Calculated properties

With strained cells' levels (r²SCAN, without spin-orbit coupling), we obtain for HgCd2Te3 in Cmc21 an electrons' deformation potential of 5.6 eV.
With strained cells' levels (r²SCAN, without spin-orbit coupling), we obtain for Mg4CdTe5 in P3m1 an electrons' deformation potential of 3.5 eV.
Calculations on BaAgP in P6_3/mmc, No. 194 with strained cells' levels (r²SCAN, without spin-orbit coupling) yield an electrons' deformation potential of 3.5 eV.
With strained cells' levels (r²SCAN, without spin-orbit coupling), we obtain for CaV2O6 (calcium metavanadate) in Pbcn, No. 60 an electrons' deformation potential of 1.0 eV.
With strained cells' levels (r²SCAN, without spin-orbit coupling), we obtain for CaAl2Sb2O7 in R32 an electrons' deformation potential of 2.8 eV.
Calculations on wurtzite cadmium selenide with strained cells' levels (r²SCAN, without spin-orbit coupling) yield an electrons' deformation potential of 4.2 eV.
Calculations on ZnWO4 in P2/c with strained cells' levels (r²SCAN, without spin-orbit coupling) yield an electrons' deformation potential of 1.1 eV.
With strained cells' levels (r²SCAN, without spin-orbit coupling), we obtain for MgHg2Cd2Te5 in I-4m2 an electrons' deformation potential of 4.8 eV.
With strained cells' levels (r²SCAN, without spin-orbit coupling), we obtain for Sc2SeS2 in Fddd (temperature: 600, bands: hse06, carriers: electrons, doping: 19) an electrons' deformation potential of 3.3 eV.
With strained cells' levels (r²SCAN, without spin-orbit coupling), we obtain for Hg2CdZnS4 in I-42m, No. 121 an electrons' deformation potential of 4.7 eV.
With strained cells' levels (r²SCAN, without spin-orbit coupling), we obtain for Ga4GeSb2Te in I-42m an electrons' deformation potential of 5.4 eV.
Calculations on Cd4GeS6 (cadmium thiogermanate) in Cc, No. 9 with strained cells' levels (r²SCAN, without spin-orbit coupling) yield an electrons' deformation potential of 1.6 eV.
Calculations on ordered In0.5Al0.5Sb in P-4m2, No. 115 with strained cells' levels (r²SCAN, without spin-orbit coupling) yield an electrons' deformation potential of 7.0 eV.
With strained cells' levels (r²SCAN, without spin-orbit coupling), we obtain for Sc2TeS2 in Immm, No. 71 an electrons' deformation potential of 3.2 eV.
With strained cells' levels (r²SCAN, without spin-orbit coupling), we obtain for ScSb3Te6 in R-3m, No. 166 an electrons' deformation potential of 0.4 eV.
With strained cells' levels (r²SCAN, without spin-orbit coupling), we obtain for BeZnSi2As4 in I-4 an electrons' deformation potential of 2.4 eV.
With strained cells' levels (r²SCAN, without spin-orbit coupling), we obtain for Cu2MgSiTe4 in I-42m, No. 121 an electrons' deformation potential of 3.4 eV.
With strained cells' levels (r²SCAN, without spin-orbit coupling), we obtain for cerussite (PbCO3) in Pnma an electrons' deformation potential of 3.3 eV.
Calculations on Pb2Bi2Te4Se in P-3m1, No. 164 with strained cells' levels (r²SCAN, without spin-orbit coupling) yield an electrons' deformation potential of 3.8 eV.
Calculations on Al4Sb3As in P-43m with strained cells' levels (r²SCAN, without spin-orbit coupling) yield an electrons' deformation potential of 1.0 eV.
Calculations on SrCaSn in Pnma, No. 62 (temperature: 300, bands: hse06, carriers: electrons, doping: 19) with strained cells' levels (r²SCAN, without spin-orbit coupling) yield an electrons' deformation potential of 2.5 eV.
Calculations on Cd2ZnSe3 in Cmc2_1, No. 36 (temperature: 900, bands: hse06, carriers: electrons, doping: 19) with strained cells' levels (r²SCAN, without spin-orbit coupling) yield an electrons' deformation potential of 4.9 eV.
Calculations on Bi3ScSe6 in P2_1/m, No. 11 with strained cells' levels (r²SCAN, without spin-orbit coupling) yield an electrons' deformation potential of 1.6 eV.
Calculations on BaTeS3 in Pnma, No. 62 with strained cells' levels (r²SCAN, without spin-orbit coupling) yield an electrons' deformation potential of 1.2 eV.
With strained cells' levels (r²SCAN, without spin-orbit coupling), we obtain for Hg2BeTe3 in Cmc2_1, No. 36 an electrons' deformation potential of 6.1 eV.
With strained cells' levels (r²SCAN, without spin-orbit coupling), we obtain for InTe (indium monotelluride) in P6_3/mmc, No. 194 an electrons' deformation potential of 2.3 eV.
Calculations on pyrite-type CdS2 with strained cells' levels (r²SCAN, without spin-orbit coupling) yield an electrons' deformation potential of 3.1 eV.
With strained cells' levels (r²SCAN, without spin-orbit coupling), we obtain for Cs2SnSe3 in C2/m, No. 12 an electrons' deformation potential of 0.7 eV.
With strained cells' levels (r²SCAN, without spin-orbit coupling), we obtain for La(CN2)F in Cmcm, No. 63 an electrons' deformation potential of 1.6 eV.
With strained cells' levels (r²SCAN, without spin-orbit coupling), we obtain for BaSrZnP2 in Cmc2_1, No. 36 an electrons' deformation potential of 2.5 eV.
Calculations on MgBeSn2As4 in I-4, No. 82 with strained cells' levels (r²SCAN, without spin-orbit coupling) yield an electrons' deformation potential of 2.8 eV.
With strained cells' levels (r²SCAN, without spin-orbit coupling), we obtain for Nb2S9 in P-1, No. 2 an electrons' deformation potential of 1.1 eV.